First-principles data

compound & space group & system & functional & remark & result \\
\hline
surface reaction N₂H₄(ads) + Cl(ads) → NH₂NH(ads) + HCl(ads) on N/Ti-terminated TiN(100) & - & - & optB88-vdW//rev-vdW-DF2 & the same calculation in rev-vdW-DF2 missed its lab check; freeing the products takes more than this barrier; only an estimate, as no saddle converged; a reactant or product has no intact minimum & reaction barrier referenced to the separately adsorbed reactants 1.56 eV \\
the reaction NH* → H* + N* on Co(0001) & - & - & harmonic transition-state theory on RPBE//rev-vdW-DF2 & - & log10 k_f(200 °C) in s⁻¹ 0.8; log10 k_f(300 °C) in s⁻¹ 3.0; log10 k_f(400 °C) in s⁻¹ 4.6; log10(k_rev/s⁻¹) at 300 °C, per site at unit coverages 4.1 \\
isolated neutral La–W atom pair & - & most stable electronic state found & scalar-relativistic r2SCAN & - & HOMO eigenvalue at an interatomic distance of 1.5 Å -3.56 eV; HOMO eigenvalue at an interatomic distance of 1.6 Å -3.05 eV; HOMO eigenvalue at an interatomic distance of 1.8 Å -2.87 eV; HOMO eigenvalue at an interatomic distance of 2 Å -3.45 eV; HOMO eigenvalue at an interatomic distance of 2.2 Å -3.52 eV \\
tetragonal (P42/nmc) Hf0.5Zr0.5O2 with Sr on 3.12% of the cation sites and compensating vacancies on 1.56% of the O sites & - & clamped to the polar phase's (001) plane at -1% biaxial strain, in its own lowest orientation, one quasi-random Zr16Hf15SrO63 cell & r2SCAN+rVV10 & - & effective CN of O 3.3; mean bond distance of O to its bonded neighbours 2.139 Å \\
beta-Ga2O3 & C2/m & C on O's site next to Cl on O's site, charge +1, on the O site with 3 Ga at 1.84 to 1.94 Å & r²SCAN & such values missed their lab check, which had only other elements & initial-state Ga 2p BE shift vs. pristine bulk (one atom, 4.1 Å from defect center) 0.77 eV; initial-state Ga 2p BE shift vs. pristine bulk (one atom, 4.7 Å from defect center) 0.55 eV \\
a-InGaZnO₄ (cooling rate 270 K/ps) & - & O atom (bonded to 1 In, 1 Ga and 2 Zn; to 2 In and 1 Ga without the defect; 3.25 Å from the defect) at interstitial H (charge -1; as a hydroxyl; nearest metals Zn at 2.4 Å, Ga at 2.4 Å, Ga at 2.8 Å, Ga at 3.4 Å and Ga at 3.6 Å) & r²SCAN & such values missed their lab check; a learned potential made the glass; metals trap two of the electrons, and in HSE06 such forms are almost never as stable as charge +1; includes a lasting rearrangement of the glass; the sign means little, as η is near 1 & ¹⁷O quadrupolar coupling constant C_Q -4.03 MHz; quadrupole asymmetry parameter η 1 \\
intergranular diffusion of cobalt along the Σ3(111)[11̄0] symmetrical tilt boundary of bcc niobium & - & - & RPBE & the same calculation in r2SCAN missed its lab check; the interface's composition is only metastable; a lower structure of the clean boundary exists & Co_Nb–V_Nb pair migration barrier along [11̄0] 1.78 eV; Co_Nb–V_Nb pair migration barrier along [112̄] 1.80 eV; Co interstitial(cy) migration barrier along [11̄0] 1.81 eV; Co interstitial(cy) migration barrier along [112̄] 1.81 eV \\
gas-phase reaction Hf(CH3O)(MeCp)2(CH3) + B(OH)(OSiH3)2 → Hf(OB(OSiH3)2)(MeCp)2(CH3) + CH3OH & - & second reactant: a molecular model of boron's hydroxyl; surface modeled: silica & PBE0-D3(BJ)//ωB97X-D3(BJ) & not checked against measurements & enthalpy change from reactants to products at 298 K -24.8 kJ/mol \\